[r²SCAN+D3(BJ)] In5As3S3 (Pm, no. 6), Sn_In center (next to 4 As), 1 in every 15 substituted (remark: doubtful: it includes the strain energy of another functional's geometry): substitutional energy = 1.30 eV
[r²SCAN+SOC] Sr2Pt6BSb (R-3m, no. 166), Ga_B center, 1 in every 4 substituted (remark: doubtful: it includes the strain energy of another functional's geometry): substitutional energy = 0.92 eV